First-principles data

* stannite HgCu2SiTe4, -3.6% biaxial strain in the (001) plane: GGA-PBEsol cell volume per atom 27 A^3/atom
* orthorhombic VTiSi4 [F222], -3.6% biaxial strain in the (100) plane: PET-OMat-S (machine-learned potential) cell volume per atom 13 A^3/atom
* cubic Ti2MgO4 [Fd-3m]: r²SCAN density of states N(E) averaged over approximately E_F ± 0.4 eV 0.437 states/eV per atom, spin polarisation near the Fermi level 77.34 %, largest local spin magnetic moment μ_spin 0.811 μ_B
* hexagonal ordered Mo0.5W0.5S2 [P-6m2], -1% biaxial strain in the (0001) plane: LDA E_strained − E_unstrained 3.585 meV/atom, mean in-plane stress (negative in compression) -3.179 GPa